## antipolar Pbca-Hf0.5Zr0.5O2 with 6.25% of the host cations replaced by calcium and 3.12% of the oxygen sites left vacant to compensate, film constrained in plane to the (111) net of the polar phase, biaxially strained by +2%, own lowest-energy orientation, alloy modeled by one Hf15Zr15Ca2O62 SQS
LDA results
remark: not checked against measurements
minimum pseudocubic lattice parameter: 5.021 Å
intermediate-length cell edge in the pseudocubic setting: 5.090 Å
max(apc, bpc, cpc): 5.246 Å

## vacancy on the Si site near the SiO2-on-4H-SiC(11-20) interface, 4H-SiC side of interface 1, depth 2.3 Å, site with 4 C neighbors
r²SCAN results
remark: one site in one model; the defect moves or rebonds away from this site; a broken-symmetry spin state; the same calculation in HSE06 missed its lab check
spacing of the (q/q−1) and (q+1/q) charge transition levels, U_eff = ε(q/q−1) − ε(q+1/q), at q = -1: 0.41 eV

## clean Ge(100)-p(2×2) with buckled dimers, C atom (bonded to H, 2 C and Mg; C-C 1.37 to 1.45 Å, C-Mg 2.52 Å; one of 2 alike) of intact adsorbed MgCp2, surface coverage 0.78 nm⁻²
r2SCAN+rVV10 results
remark: partly dissociated, with a bond stretched by over 18%
C-H bond distance: 1.08 Å
height above the topmost non-hydrogen atom of the adsorbate-free surface: 3.1 Å

## amorphous Ga-Zn oxide (Ga:Zn = 2:1), Ga atom (bonded to 4 O at 1.83 to 1.85 Å), defect-free, quenched sample 8
HSE06 on r2SCAN geometries results
remark: such values missed their lab check; a learned potential made the glass
C_Q(⁷¹Ga): 10.7 MHz

## Mg3CdTe4 (space group P-43m), W on Mg's site, an ordered alloy
HSE06 results
luminescence band width at room temperature for capture of a hole by the defect with charge 0: 0.29 eV

## (-111) face of β-ZrF4, ligand transfer F* + SnCl4 → Cl* + SnFCl3, which hands Cl to a top Zr atom (originally bonded to 6 F), simulation cell with a 1.80 nm² cross-section parallel to the surface
transition-state theory on RPBE//r2SCAN+rVV10 results
remark: r2SCAN+rVV10 missed its lab check on barriers; a lower path may exist; the products lie above the transition state; the saddle may be that of another motion
log10 of the pseudo-first-order rate constant in s⁻¹ per free site, from the gas at 1 Torr and 150 °C: -14.5
log10 of the pseudo-first-order rate constant in s⁻¹ per free site, from the gas at 1 Torr and 250 °C: -11.7
log10 of the pseudo-first-order rate constant in s⁻¹ per free site, from the gas at 1 Torr and 350 °C: -9.7

## α-cristobalite SiO2(101) surface with 4.9 single silanol groups per nm², band of the Si-O stretch of OH bonded to Si (mixed with the bend of OH bonded to Si; motion of the slab's own bonds; the higher in wavenumber of 2 such; one mode per cell) at the reacting site before the step O-MoOCl3* + H2S → O-MoOCl2(SH)* + HCl (earlier: MoOCl4 binds at O-H and loses Cl as HCl), cell covering 1.6 square nanometres
PBEsol results
remark: not checked against measurements; rough, from few k-points
infrared intensity per cell, sum of the two in-plane polarizations: 2.3 km/mol

## non-crystalline InGaZnO4 with OH, rearranged, then with 3.4 bromine per nm² replacing OH, recoil ejection of Zn from the surface, kick along the outward normal to Zn, 3 Zn-O and 1 Zn-Br bonds to the surface, 1.80 Å below the highest atom, 1.16 nm² cell at 0 K
r²SCAN results
remark: a learned potential made the glass
mean length of its Zn–O bonds with the surface prior to the kick: 1.97 Å
Zn–Br distance (bond to the surface, before recoil): 2.46 Å
net atomic charge from Bader analysis of the Zn atom about to be kicked: 1.22 e
mean partial charge from Bader analysis on the bromine attached to it before momentum transfer: -0.53 e
mean partial charge from Bader analysis on the oxygen attached to it before momentum transfer: -1.26 e

## gaseous Mo(tBu)Cl5, name: (tert-butyl)pentachloromolybdenum
G0W0@ωB97X-D3(BJ)//ωB97X-D3(BJ) results
remark: not checked against measurements
BE of occupied level 1 (levels counted from the highest, degeneracies grouped): 9.5 eV
BE of occupied level 2 (levels counted from the highest, degeneracies grouped): 10.2 eV
BE of occupied level 3 (levels counted from the highest, degeneracies grouped): 10.4 eV
BE of occupied level 4 (levels counted from the highest, degeneracies grouped): 10.8 eV
BE of occupied level 5 (levels counted from the highest, degeneracies grouped): 11.1 eV
BE of occupied level 6 (levels counted from the highest, degeneracies grouped): 11.8 eV

## Al2O3(0001) (α phase, clean surface), surface Al atom (bonded to 3 O, and to O of the adsorbate; 0.3 Å above the adsorbate-free surface's top heavy atom) beside intact adsorbed COS, surface coverage 0.73 nm⁻²
HSE06 ΔSCF on r2SCAN+rVV10 geometries results
remark: its lab check passed, but had no case like this
Al 2p3/2 binding energy shift relative to the substrate peak: 0.28 eV

## Ag(111) slab, initially bare, with O surface coverage of 10.4 atoms per square nanometre, reaction 1/2 O2(g) → O(surface), simulation cell with a 0.86 nm² cross-section parallel to the surface
RPBE//r2SCAN+rVV10 results
remark: r2SCAN+rVV10 missed its lab check; a rebuilt layer, which a real surface needn't reach
average reaction energy from zero to this coverage: -0.05 eV
interval-averaged reaction energy (coverage from 7.0/nm² to the current coverage): 0.13 eV

## AlCu3 (space group Pmmn, no. 59), free-standing 0.63 nm diameter [100] nanowire, repeat unit Al3Cu8 (11 atoms), axes chosen so that a is shorter than b
PBEsol on rescaled r2SCAN geometries results
remark: not checked against measurements
excess energy with respect to bulk at 0 K with metallic aluminum as the reference for surplus atoms: 0.929 eV atom⁻¹
surface energy per nominal area at 0 K (excess atoms referenced to Al metal): 1.97 J/m2

## ordered Hf0.5Zr0.5O2 (space group Pc, no. 7), substitutional N on the O site (N_O), 2Hf+2Zr-coordinated O site (mean 2.19 Å), net spin polarization 1 μB in the 0 charge state and 0 μB in the -1 charge state, 0 state taken in its metastable configuration
HISS results
remark: one charge is never the lowest (negative U); such barriers missed their lab check, and real ones can be far lower
classical barrier for electron capture at charge state 0 (configuration-coordinate diagram): 1.66 eV
Marcus-theory energy barrier to electron capture, initial charge 0: 1.68 eV

## diamond cubic elemental silicon, Al–C defect pair (Al_Si–C_i), total magnetic moment 1 μB for q = 0 and 0 μB for q = -1, metastable configuration at q = 0
r2SCAN + one-dimensional multiphonon theory with HSE06 coupling results
remark: from an extrapolated curve; other routes probably dominate; such values missed their lab check badly, and real capture can be far faster
hole trapping cross-section at room temperature, direct multiphonon mechanism, trap charge -1 before capture: 7.7e-18 cm²

## a single Ga adatom on bare β-Si3N4(0001)
r2SCAN+rVV10 results
remark: this method missed its lab check on barriers; the adatom is metastable, as it's lower once it enters or rearranges the surface; the surface is metastable, as it has a lower form
adatom migration barrier for hopping in the most favorable direction: 0.620 eV

## monoclinic ZrO2 (space group P21/c), La on Zr's site next to Ta on Zr's site, charge +1, spin 1/2, about C1 symmetry, nucleus: Zr with 7 O at 2.01 to 2.38 Å, 2.22 Å from the atom with the most spin
r2SCAN on HSE06 geometries results
remark: hardly checked against measurements for such a metal; a lower, rearranged state exists; the isotropic part lacks core polarization; in a test radical the isotropic part was over 25% off the all-electron value
anisotropic component (A∥ − A_iso)/2 of the ⁹¹Zr hyperfine tensor: -2.19 MHz

## gaseous NbCl5(PMe3), name: pentachloro(trimethylphosphine)niobium
binary-encounter-Bethe (BEB) theory on G0W0 levels//ωB97X-D3(BJ) results
remark: not checked against measurements
maximum total electron ionization cross section σ_max: 35.7 Å²
peak position of the electron-impact ionization cross section: 68 eV

## amorphous Ga-Zn oxide (Ga:Zn = 5:1), O atom (neighbours Ga at 1.82 Å (which has 4 O), Ga at 1.91 Å (4 O), Ga at 2.06 Å (6 O); 2.67 Å from the defect) at an O vacancy (charge 0; the missing O was bonded to 3 Ga; nearest metals Ga at 1.6 Å, Ga at 1.6 Å, Ga at 2.3 Å, Ga at 3.3 Å and Ga at 3.7 Å), 1 eV broadening, energy scale calibrated to ZnO's measured peak
r2SCAN with half a core hole results
remark: not checked against measurements; a learned potential made the glass
O K-edge absorption cross section at the 1st of 3 peaks: 0.72 Mb
O K-edge XAS intensity at the top of peak 2 of 3 (as a cross section): 1.50 Mb
σ_abs at the 3rd of 3 O K-edge peaks: 0.83 Mb

## hydroxylated wurtzite ZnO(10-10) with 3.0 terminal OH, 3.0 bridging OH and 3.0 H2O per nm², reaction O-H* + ZnEt2 → O-ZnEt* + C2H6 (first ligand exchange), cell cross-section 1.34 nm² parallel to the surface
r2SCAN+rVV10 results
zero-point vibrational contribution to the activation energy out of the adsorbed precursor state: -0.10 eV
zero-point correction to ETS, with the separated reactants as the zero of energy: -0.12 eV
ZPE correction to the adsorption energy of the unreacted adsorbed state: -0.02 eV
zero-point energy correction to the reaction energy from the separated reactants to the separated products: -0.02 eV

## Ta (elemental tantalum) (space group Im-3m, no. 229), dissolved K
RPBE on r2SCAN geometries results
remark: the same calculation in r2SCAN missed its lab check on differences between solutes; may not be converged with the cell's size; this route is in doubt
Q_vac (equilibrium, from the most stable site): 2.71 eV

## bare MgO(100) surface, surface O atom (bonded to H and 5 Mg; donating 2 H bonds to O; level with the adsorbate-free surface's top heavy atom) beside reacted hexafluoroacetylacetone (enol) (split into C5HF6O2 (on Mg) and H (on O)), surface coverage 0.71 nm⁻²
HSE06 ΔSCF on r2SCAN+rVV10 geometries results
remark: its lab check passed, but had no case like this; other products may be lower
BE(O 1s) relative to E_vac of the surface prior to adsorption (single-line experimental calibration): 536.25 eV
O 1s binding energy shift relative to the substrate peak: 2.55 eV

## m-phase HfO2(001) on an amorphous SiO2 layer, O atom (bonded to 4 Hf at 2.14 to 2.31 Å; 2.3 Å from the defect's centre; 5.2 Å into the monoclinic HfO2 from the interface) at an O vacancy (charge +1; spin moment 1 μB; 5.9 Å into the monoclinic HfO2 from the interface) in a stack
HSE06 results
remark: one small model of the interface
IAO atomic charge of oxygen in the electronic ground state: -0.81 e

## wurtzite AlN (space group P63mc), Fe on Al's site, charge -1, spin 2, about Cs symmetry, nucleus: Al with 4 N at 1.86 to 1.90 Å, 3.05 Å from the atom with the most spin
PBEsol on HSE06 geometries results
remark: not a gapped ground state in this method
²⁷Al quadrupolar coupling constant: -2.20 MHz
spin-up minus spin-down electron count in the atom's Voronoi cell: 0.009 electrons

## [Au(C3H2O4)(OH)(H2O)] in aqueous solution, square planar, singlet, ligand bound by 2 carboxyl O; ligand, in any protonation state: malonate
B3LYP-D4/C-PCM with no outer waters results
Au–O(carboxy) bond length, shortest: 1.974 Å
length of the longest gold–carboxyl oxygen bond: 2.017 Å
Au–O(hydroxide) bond distance: 1.967 Å
Au–OH2 bond length: 2.062 Å

## In-Zn-O in the amorphous phase (In:Zn at. ratio 2:1), In atom (bonded to 5 O; to 6 O without the defect; 2.75 Å from the defect) at an O vacancy holding two H (charge 0; as two H on metals; the missing O was bonded to 4 In; nearest metals In at 2.1 Å, In at 2.3 Å, In at 2.4 Å, In at 2.8 Å and Zn at 3.7 Å)
r²SCAN results
remark: not checked against measurements; a learned potential made the glass; with the core hole its sign may differ
In 1s XPS binding energy shift (initial-state approximation) referenced to the mean of all In sites in the defect-free film: 0.02 eV
initial-state In 1s core-level shift (CLS) from the same atom's binding energy in the pristine structure: 0.00 eV

## Ge–Cl bond cleavage in Ge(OH)3-Cl by H3PO4 in aqueous solution, microsolvated by 3 extra waters, 1 mol/L etchant, associative route
LC-ωPBE-D3(BJ)/SMD//B3LYP-D4 results
remark: this method missed its lab check
G(first intermediate, adduct) − G(separated reactants) at 25 °C: 4.1 kJ mol⁻¹

## bare bixbyite-type Y2O3(111), reaction YCl3(py)* + 3 H* (on O) → Y vacancy holding 3 H + YCl3(py)(g) (py = pyridine) at a top Y atom (originally bonded to 5 O), simulation cell with a 1.94 nm² cross-section parallel to the surface
ωB97M-V//r2SCAN+rVV10 results
remark: not checked against measurements; a state may be metastable
energy required for desorption of the etch product: 7.00 eV

## aqueous oxidation of the Si-H bond of SiH2(GeH3)-H (a SiGe cluster model) by H2O2 with F⁻, +3 explicit H2O, [preassociated etchant] = 1 M, stepwise oxidation
ωB97M-V/SMD//B3LYP-D4 results
remark: this method missed its lab check
gas-phase electronic term ΔE‡_gas of the Gibbs energy of activation at 25 °C: 27.0 kJ mol⁻¹
solvation part of ΔG_act (continuum model, T = 25 °C): 66.3 kJ mol⁻¹
ΔZPE term of the free-energy barrier ΔG‡ at 25 °C: -8.0 kJ mol⁻¹
thermal correction to ΔH‡ at 25 °C (ZPE not included): 1.1 kJ mol⁻¹
entropic contribution (−TΔS‡) to the Gibbs free energy of activation at 25 °C: 44.1 kJ mol⁻¹

## normal near-interface Si-Si bond with O introduced at the site in model 2 of the SiO2/Si(001) stack, 1.9 Å from interface 1 on the Si side
HISS results
remark: one site in one model; not checked against measurements
energy released on binding a free O atom, with the defect in charge state 0 both before and after: 7.43 eV
E_bind (isolated O atom reference, EF = E_VBM(Si), > 0 if bound): 7.43 eV
binding energy relative to an isolated O atom with the Fermi level at Si midgap (positive = bound): 7.43 eV
Eb vs. free O atom (EF = EC of Si, positive if bound): 7.43 eV

## cubic Sc2O3 (space group Ia-3), Mg on Sc's site next to N on O's site, in its lowest form at each charge
HSE06 results
remark: the supercell may bias an open shell's anisotropy; not checked against measurements
lower bound over defect orientations of the formation energy change per unit tensile biaxial strain in the (001) plane, charge +1, Fermi level at VBM: -64 meV/%
(dE_f/dε_∥)_max over orientations, (001) biaxial strain, tension positive, q = +1, EF = E_VBM: 62 meV/%
dE_f/dε for uniaxial stress ∥ [110] (ε > 0 in tension, q = +1, EF = E_VBM, min. over orientations): -35 meV/%
maximum strain derivative of the defect formation energy over orientations, uniaxial tension along [110], charge state +1, Fermi level at the VBM: 78 meV/%

## the gas-phase oxidative addition Ru(CO)4 + H2S → RuH(SH)(CO)4
ωB97M-V//ωB97X-D3(BJ) results
remark: this method missed its lab check on transition metals' reaction enthalpies
enthalpy change from reactants to products at 298 K: -129.6 kJ mol⁻¹
Gibbs free energy change for the reaction at 100 °C and 1 bar: -71.2 kJ mol⁻¹
Gibbs free energy change for the reaction at 200 °C and 1 bar: -55.5 kJ mol⁻¹
Gibbs free energy change for the reaction at 300 °C and 1 bar: -40.1 kJ mol⁻¹
Gibbs free energy change for the reaction at 400 °C and 1 bar: -24.9 kJ mol⁻¹

## reaction 2 Ni(PF3)4(g) + 9/4 [AlH(CH3)2]2(g) → Ni2Al3(s) + 3/2 Al(CH3)3(g) + 8 PF3(g) + 9/2 CH4(g)
ωB97M(2) with measured sublimation enthalpies and rev-vdW-DF2's formation energy of the solid results
remark: the same calculation in ωB97M-V missed its lab check
ΔHr at 298 K: 3.23 eV